Calculated properties

Calculations on the reaction O-SiH2(NEt2)* + H → O-SiH2(NEtCHMe)* + H2 (hydrogen abstraction by a radical; following O-H* + SiH2(NEt2)2 → O-SiH2(NEt2)* + HNEt2; the grafted Si is bonded to one O of the surface) on α-cristobalite SiO₂(101) slab with 4.9 single Si–OH groups per square nanometer of surface (in-plane supercell area of 1.63 nm²) with r²SCAN+rVV10 (remark: charges from the smooth valence density) yield a Bader charge of the reacting C atom at the transition state of 0.31 e.
With r2SCAN, we obtain for O_i in a-InGaZnO₄ (quench rate 3 K/ps) (at a site where it rests at charge 0 as a peroxide ion, with O bonded to Zn at 1.97 Å, Ga at 2.11 Å, In at 2.29 Å, and O bonded to Zn at 2.08 Å, Zn at 2.14 Å, Fermi level at the conduction band minimum, against ½O2) (remark: a learned potential made the glass; not checked against measurements, and a related check on crystals missed; a single hole may be bound too weakly; one site in one model) a formation energy (charge -1) of 0.07 eV.
With r²SCAN+rVV10, we obtain for the etch step *AlF2 + *O + HF(g) + HF(g) → *AlF2-F + *O-H + HF(g) (HF splitting its H-F bond over AlF2 and O, with a second HF as the proton's relay) on Al₂O₃ (amorphous, F coverage 7.2 nm⁻²) (initial bonded neighbors of the site's Al atom: F 1.65 Å, F 1.72 Å, O 1.79 Å, O 1.82 Å, 1.11 nm² slab cell) (remark: one patch of a glass that a learned potential made; one site of one small amorphous model; the surface is metastable, as it has a lower form; charges from the smooth valence density) a Bader charge of the reacting O atom at the transition state of -1.63 e and a Bader charge of the reacting Al atom at the transition state of 2.52 e.
Calculations on an In atom (bonded to 6 O at 2.05 to 2.26 Å) in amorphous indium gallium zinc oxide with an atomic ratio of In:Ga:Zn = 4:2:3 (quenched sample no. 2, free of defects) with r2SCAN (remark: such values missed their lab check, which had only other elements; a learned potential made the glass) yield a quadrupole coupling C_Q of ¹¹⁵In of -123 MHz and a field-gradient asymmetry η of 0.70.
Calculations on an O atom (bonded to 1 In and 2 Ga; 3.64 Å from the defect) at interstitial H (charge -1; as a hydroxyl; nearest metals Zn at 2.3 Å, Ga at 2.5 Å, In at 2.7 Å, In at 2.7 Å and In at 2.7 Å) in amorphous indium gallium zinc oxide with an atomic ratio of In:Ga:Zn = 3:2:1 with r2SCAN (remark: such values missed their lab check; a learned potential made the glass; it may ionize in a larger cell; metals trap two of the electrons, and in HSE06 such forms are almost never as stable as charge +1; includes a lasting rearrangement of the glass) yield a quadrupole coupling C_Q of ¹⁷O of 3.42 MHz and a field-gradient asymmetry η of 0.19.
Calculations on adsorbed O₂ on bare Ti(0001) (coverage 0.84 per nm², reacted: split into 2 × O (on Ti), 1 O-O bond opened) with r²SCAN+rVV10 (remark: the slab's magnetism is unchecked; the slab's magnetism is probably much exaggerated) yield a nonlocal dispersion term of the adsorption energy of -0.16 eV.
Calculations on a vacancy–arsenic defect pair (VSi–AsSi) in 4H-CSi in #186 (4H polytype, charge -2, spin 1/2, on the quasi-cubic site of Si and the quasi-cubic site of Si, about C1 symmetry, nucleus: Si with 4 C at 1.83 to 1.90 Å, 1.83 Å from the atom with the most spin) with HSE06 yield a net spin on the atom (in its Voronoi cell) of 0.006 electrons, a net s spin on the atom (in its PAW sphere) of -0.004 electrons, a net p spin on the atom (in its PAW sphere) of -0.008 electrons and a net d spin on the atom (in its PAW sphere) of 0.011 electrons.
With HISS, we obtain for interstitial H near the interface of SiO2 on the polar faces of 4H-SiC (model 3) (5.0 Å into the 4H-SiC from interface 1, the Si face, (0001), of 4H-SiC against SiO2, bonded to 1 C + 1 Si at charge +1, bonded to 4 Si at charge -1) (remark: one site in one model; shallow levels aren't counted; its depth differs with its charge) a stable charge with the Fermi level at the VBM of 4H-SiC of 1 e and a stable charge with the Fermi level at the CBM of 4H-SiC of -1 e.
Calculations on an Al atom (bonded to 5 O at 1.76 to 2.17 Å; 5.2 Å into the amorphous Al2O3 from the interface) in a stack of Al₂O₃ film on the As-terminated In₀.₅Ga₀.₅As(001) substrate with PBEsol ΔSCF on HSE06 geometries (remark: atoms' shifts narrowly missed their lab check; one small model of the interface; the alloy is an ordered stand-in; the frozen core made Al's shifts 12% off in test molecules) yield a core-level Al 2p binding-energy shift (relative to the mean line inside the amorphous Al2O3) of -0.02 eV, an initial-state part of the Al 2p shift (relative to the mean line inside the amorphous Al2O3) of -0.06 eV and a final-state (screening) part of the Al 2p shift (relative to the mean line inside the amorphous Al2O3) of 0.04 eV.
Calculations on an In atom (neighbours O at 2.13, 2.16, 2.17, 2.17 and 2.64 Å; H at 1.80 Å; nearest metal In at 3.22 Å; 1.8 Å from the defect) at interstitial H (charge -1; as H on metal; nearest metals In at 1.8 Å, In at 1.8 Å, In at 3.2 Å, In at 3.3 Å and In at 3.5 Å) in amorphous indium gallium zinc oxide with an atomic ratio of In:Ga:Zn = 10:1:1 with r2SCAN (remark: such values missed their lab check, which had only other elements; a learned potential made the glass; usually not the lowest form at this charge; includes a lasting rearrangement of the glass) yield a quadrupole coupling C_Q of ¹¹⁵In of 233 MHz and a field-gradient asymmetry η of 0.30.
With r²SCAN+rVV10, we obtain for an isolated slab with 6 metal-atom layers built from bulk P21/c HfO₂ in the (010) orientation (O adatoms bound as peroxide, 1 per 26 Å² on each surface) (remark: not checked against measurements) a surface energy (mean of both faces, relative to the crystal and free O2 at 0 K) of 1.70 J/m2, an energy relative to the bulk monoclinic (P21/c) phase and free O2 at 0 K of 464.5 meV per cation, an energy change from the bare film (per O added as a peroxide, taking up O2, negative if favorable) of -0.166 eV, a magnitude of the difference between its faces' vacuum levels of 0.00 eV and a change in ionisation energy from the bare film (from the bulk band edge, mean of both faces) of -0.11 eV.
Calculations on a substrate-free ZrO₂ film 5 cation layers thick, cut parallel to the (101) plane of the tetragonal P42/nmc crystal (bare surfaces, 2 × 1 lateral supercell, indices for lattice parameters 3.6, 3.6 and 5.2 Å) with r²SCAN+rVV10 (remark: not checked against measurements) yield a surface stress along the cell's 14.38 Å edge (positive if tensile) of 5.28 N/m, a surface stress perpendicular to the cell's 14.38 Å edge (positive if tensile) of 4.50 N/m and a magnitude of the shear surface stress along the cell's 14.38 Å edge of 0.03 N/m.
With r²SCAN+rVV10, we obtain for one He atom in AlN in non-crystalline form (site of lowest insertion energy in one supercell, nearest atom of the unperturbed glass 2.09 Å from its center, tightest contact He–Al 2.13 Å, thermal motion neglected) (remark: a learned potential made the glass) a Bader charge of He of -0.07 e, a largest displacement of an atom of the glass of 0.06 Å and a strain energy of the glass of 0.03 eV.
Calculations on wurtzite AlN with B on 16.7% of the cation sites and Gd on 16.7% of the cation sites (stress-free, one quasi-random Al32B8Gd8N48 cell) with r2SCAN yield a longitudinal sound speed along c at open circuit of 8.08 km/s.
Calculations on off-center H_Si in orthorhombic Ni₂Si in #62 with RPBE + defect scattering theory (remark: not checked against measurements) yield a residual resistivity in the dilute limit (averaged over directions) of 15.4 μΩ cm per at.%.
With LAK on r²SCAN geometries, we obtain for a Ga atom (bonded to 4 O; to 5 O without the defect; 2.36 Å from the defect) at an O vacancy (charge +2; the missing O was bonded to 4 Ga; nearest metals Ga at 2.1 Å, Ga at 2.2 Å, Ga at 2.3 Å, Ga at 2.4 Å and Ga at 3.3 Å) in am-Ga₂O₃ (remark: such values missed their lab check; a learned potential made the glass) a quadrupole coupling C_Q of ⁷¹Ga of 18.0 MHz.
With harmonic transition-state theory on RPBE//rev-vdW-DF2, we obtain for the reaction Ru(chd)(CO)3* → Ru(chd)(CO)2* + CO* on Ru(0001) precovered with 3.8 NH per nm² (1.59 nm² cell, chd: 1,3-cyclohexadiene) (remark: may be too fast, as any rise to the separated fragments isn't counted) a log10 of the forward rate constant in s⁻¹ (200 °C) of 12.8, a log10 of the forward rate constant in s⁻¹ (300 °C) of 12.9, a log10 of the forward rate constant in s⁻¹ (400 °C) of 12.9 and a log10 of the reaction probability per collision from the gas (300 °C, if the layer doesn't block it) of -2.9.
Calculations on an O atom (neighbours Ga at 1.86 Å (which has 4 O), Zn at 1.92 Å (3 O), Zn at 2.13 Å (4 O), In at 2.29 Å (6 O); 2.5 Å from the defect) at an O vacancy (charge +2; the missing O was bonded to 1 Ga and 3 Zn; nearest metals Zn at 2.2 Å, Ga at 2.5 Å, Zn at 2.6 Å, Zn at 2.7 Å and Zn at 3.4 Å) in amorphous indium gallium zinc oxide with an atomic ratio of In:Ga:Zn = 1:3:6 with LAK with a full core hole on r²SCAN geometries (remark: such values missed their lab check; a learned potential made the glass) yield a shift of the onset of the O K-edge absorption (relative to the same atom without the defect) of 0.11 eV and a shift of the centroid of the O K-edge absorption (relative to the same atom without the defect) of 0.17 eV.
With HSE06, we obtain for wurtzite AlN with Li on 4.17% of the cation sites and Ta on 4.17% of the cation sites (stress-free, one quasi-random Al44Li2Ta2N48 cell) (remark: the same calculation in r2SCAN+rVV10 missed its lab check) an electromechanical coupling kt² of 9.7 %.
With r²SCAN+rVV10, we obtain for a 5-atom Sb cluster on bare cubic TaN(100), distorted (unreacted with the surface) (remark: this method missed its lab check; a larger cell may hold a lower, longer shape; the slab's magnetism may be an artefact; a soft, vacancy-free slab, unlike the real crystal) an energy of the heaped or upright form less the flat-lying form of 0.71 eV.
With PBEsol, we obtain for Al on Ti's site in a stack of monoclinic HfO2(010) between TiN(001) electrodes with 7.5 more O per nm² (in the electrode's outer plane at interface 1, at a site bonded to 5 N + 1 O, 9.4×10¹³ per cm²) (remark: one site in one model; not checked against measurements) a formation energy at the electrode's Fermi level (against fcc Al and hcp Ti) of 1.66 eV.
With HISS, we obtain for interstitial W in wurtzite GaN in P63mc (net spin 0 μB at charge +4 and 1 μB at charge +3, in a metastable form at charge +3) (remark: the carrier changes its orbital on the way; such barriers missed their lab check, and real ones can be far lower) a Marcus capture barrier (electron capture at charge +4) of 0.42 eV, a classical capture barrier from the configuration-coordinate curves (hole capture at charge +3) of 0.18 eV and a Marcus capture barrier (hole capture at charge +3) of 0.12 eV.
Calculations on S at the Σ9 (114)[11̄0] symmetric tilt grain boundary in fcc Cu (on Cu sites, solute coverage 0.92 atoms/nm²) with r²SCAN + Landauer transport (remark: this method missed its lab check on pure metals' clean boundaries; a lower structure may exist; may not be converged) yield a specific resistance added to the clean boundary's of 0.115 fΩ m², a specific resistance of 0.232 fΩ m², a mean electron reflection probability of 20.8 % and a Landauer conductance per area of 0.8962 ×10¹⁵ S/m².
Calculations on an In atom (neighbours O at 2.05, 2.14, 2.19, 2.22, 2.25 and 2.36 Å; nearest metal Zn at 3.01 Å; 2.95 Å from the defect) at interstitial H (charge +1; as a hydroxyl; nearest metals Zn at 2.4 Å, Zn at 2.6 Å, Zn at 2.9 Å, In at 2.9 Å and In at 3.4 Å) in amorphous indium gallium zinc oxide with an atomic ratio of In:Ga:Zn = 1:1:2 with LAK on r²SCAN geometries (remark: such values missed their lab check, which had only other elements; a learned potential made the glass) yield a quadrupole coupling C_Q of ¹¹⁵In of -221 MHz and a field-gradient asymmetry η of 0.58.
Calculations on the gas-phase dissociation Mo(CO)4(N2)⁺ → Mo(CO)4 + N2⁺ with ωB97M-V//ωB97X-D3(BJ) (remark: not checked against measurements; far from the other functionals) yield a dissociation energy at 0 K of 9.05 eV.
Calculations on the reaction cyclo[CH2CH2CH2CH2CH2]* → cyclo[CH2CH2CH2CH2CH]* + H* on Si-terminated C49-TiSi2(021) (axes a < c < b) with r²SCAN+rVV10//rev-vdW-DF2 (remark: the same calculation in rev-vdW-DF2 missed its lab check) yield an activation barrier from the adsorbed reactant of 1.31 eV and an energy of the transition state relative to the gas-phase reactant of 0.93 eV.
Calculations on a silver interstitial (Agᵢ) in monoclinic HfO₄Zr in #7 (chemically ordered alloy, most stable configuration on the diffusion path) with PBEsol (remark: a rival form or path lies close; not checked against measurements) yield a lowest principal value of the elastic dipole (positive if it expands the crystal) (charge +1, Fermi level at the valence band top) of 16.4 eV, a middle principal value of the elastic dipole (positive if it expands the crystal) (charge +1, Fermi level at the valence band top) of 21.4 eV and a highest principal value of the elastic dipole (positive if it expands the crystal) (charge +1, Fermi level at the valence band top) of 26.4 eV.
With HSE06, we obtain for an indium–aluminum defect pair (InSi–AlSi) in diamond cubic Si in #227 (charge -1, spin 1/2, about C3v symmetry, nucleus: Si with 4 Si at 2.35 to 2.36 Å, 3.68 Å from the atom with the most spin, mean of 3 alike) (remark: the isotropic part lacks core polarization) a principal ²⁹Si hyperfine value (smallest in size) of -16.4 MHz, a principal ²⁹Si hyperfine value (middle in size) of -17.0 MHz and a principal ²⁹Si hyperfine value (largest in size) of -27.1 MHz.
Calculations on tantalum substituting for tungsten (TaW) in tetragonal Si₂W in #139 (chemical potentials bounded by the elemental phases or spontaneous vacancy formation, competing compounds not considered) with RPBE on r²SCAN geometries (remark: not checked against measurements; may not be converged with the cell's size) yield a solution energy (W-rich, Ta from bulk Ta) of -0.25 eV and a solution energy (Si-rich, Ta from bulk Ta) of -1.16 eV.
With scalar-relativistic r²SCAN, we obtain for a neutral Ne atom interacting with a neutral Y atom in vacuum (lowest-lying state found, rV(r)/(Z_1Z_2) in atomic units) (remark: not checked against measurements) a screening function (0.5 Å apart) of 0.0728, a screening function (0.6 Å apart) of 0.0504, a screening function (0.7 Å apart) of 0.0340, a screening function (0.8 Å apart) of 0.0233, a screening function (0.9 Å apart) of 0.0165 and a screening function (1 Å apart) of 0.0121.
Calculations on the reaction Si-O + NH3 → Si-NH2 + H-O of one molecule with one Si-O bond in PSG with a cation fraction P/(P + Si) of 1/9 (model Si₃₂P₄O₇₄) (single typical site: bond length 1.6 Å, Si under attack with 4 O neighbors, departing O with 2 Si neighbors and a bond angle of 161°) with r²SCAN+rVV10 (remark: the glass is a bond-switching model; the attacked bond doesn't fully break) yield a zero-point correction to the transition-state energy (relative to the free gas and the empty glass) of 0.05 eV.
Calculations on the dissociation of adsorbed CH₃CH(CH₃)NCCHNC(CH)CH₃ into adsorbed CH₃CH(CH₃)NCCHNC(C)CH₃ and H on the Al/Co-terminated CoAl(110) surface with harmonic transition-state theory on optB88-vdW//rev-vdW-DF2 (remark: the same calculation in rev-vdW-DF2 missed its lab check on barriers) yield a log10 of the backward rate constant in s⁻¹ (300 °C, per site at unit coverages) of 6.2.